We ran transition-state theory on rev-vdW-DF2//r2SCAN+rVV10 on dimethylbis(methylcyclopentadienyl)hafnium adsorbed on a full inhibitor layer of aniline (bound by aniline + OH* → C6H6N* + H2O; 4.2 per nm²) on a-HfO$_{2}$ (6.7 OH/nm²) (surface cell area 1.19 nm²) (remark: not checked against measurements; crowded by its periodic images; one patch of a glass that a learned potential made; with estimated vibrations) and found that its log10 of the rate coefficient for molecular desorption in s⁻¹ at 150 °C is 12.1.
When tetrakis(dimethylamido)molybdenum adsorbed on a full inhibitor layer of butanethiol (bound by BuSH → C4H9S* + ½ H2; 5.9 per nm²), less one molecule per cell, on bare Mo(110) (1.54 nm² cell) is calculated with transition-state theory on optB88-vdW//r2SCAN+rVV10 (remark: not checked against measurements; its electronic state is in doubt; with estimated vibrations), the log10 of the rate coefficient for molecular desorption in s⁻¹ at 150 °C is 10.2, the log10 of the rate coefficient for molecular desorption in s⁻¹ at 250 °C is 11.8 and the log10 of the rate coefficient for molecular desorption in s⁻¹ at 350 °C is 12.9.
When Hf(NO3)4 adsorbed on a full inhibitor layer of (dimethylamino)trimethylsilane (bound by SiMe3(NMe2) + H* → SiC3H9* + C2H7N; 2.8 per nm²) on amorphous SiO2 with 4.1 OH per nm² (1.45 nm² cell) is calculated with transition-state theory on rev-vdW-DF2//r2SCAN+rVV10 (remark: not checked against measurements; one patch of a glass that a learned potential made; the slab has a lower form; with estimated vibrations), the log10 of the rate coefficient for molecular desorption in s⁻¹ at 150 °C is 12.2.
We ran transition-state theory on r2SCAN+rVV10 on H2 adsorbed on a full inhibitor layer of (diethylamino)trimethylsilane (bound by SiMe3(NEt2) + H* → SiC3H9* + C4H11N; 2.7 per nm²) on a-Al$_{2}$O$_{3}$ (7.2 OH/nm²) (surface cell area 1.11 nm²) (remark: this method missed its lab check on layers' densities and losses; one patch of a glass that a learned potential made; the slab has a lower form) and found that its log10 of the rate coefficient for molecular desorption in s⁻¹ at 350 °C is 13.1 and its log10 of the rate coefficient for molecular desorption in s⁻¹ at 450 °C is 13.0.
When AsH3 adsorbed on Si$_{0.5}$Ge$_{0.5}$(100)-(2×1) slab with one H adsorbed on each atom of the surface dimers (surface cell area 1.22 nm²) is calculated with transition-state theory on ωB97M-V//r2SCAN+rVV10 (remark: not checked against measurements; one random arrangement of the alloy), the log10 of the rate coefficient for molecular desorption in s⁻¹ at 150 °C is 12.1, the log10 of the rate coefficient for molecular desorption in s⁻¹ at 250 °C is 12.5, the log10 of the rate coefficient for molecular desorption in s⁻¹ at 350 °C is 12.8 and the log10 of the rate coefficient for molecular desorption in s⁻¹ at 450 °C is 13.0.
When tricarbonyl(2,3-dimethylbutadiene)ruthenium adsorbed on a full inhibitor layer of butylphosphonic acid (bound by BuPO3H2 → PC4H10O3* + ½ H2; 5.6 per nm²), less one molecule per cell, on bare TiN(100) (1.78 nm² cell) is calculated with transition-state theory on r2SCAN+rVV10 (remark: not checked against measurements; its electronic state is in doubt; with estimated vibrations), the log10 of the rate coefficient for molecular desorption in s⁻¹ at 150 °C is 12.7.
We ran transition-state theory on optB88-vdW//r2SCAN+rVV10 on tricarbonyl(1,3-cyclohexadiene)ruthenium adsorbed on a full inhibitor layer of bis(dimethylamino)dimethylsilane (bound by SiMe2(NMe2)2 → SiC6H17N2* + ½ H2; 1.9 per nm²) on clean Ru(0001) (surface cell area 1.57 nm²) (remark: not checked against measurements; it binds more strongly between the inhibitors; with estimated vibrations) and found that its log10 of the rate coefficient for molecular desorption in s⁻¹ at 150 °C is 10.8 and its log10 of the rate coefficient for molecular desorption in s⁻¹ at 250 °C is 12.2.
We ran transition-state theory on ωB97M-V//r2SCAN+rVV10 on SiCl4 adsorbed on Si(100)-(2×1), with one H on each dimer atom (1.18 nm² cell) (remark: not checked against measurements) and found that its log10 of the rate coefficient for molecular desorption in s⁻¹ at 150 °C is 12.1 and its log10 of the rate coefficient for molecular desorption in s⁻¹ at 250 °C is 12.8.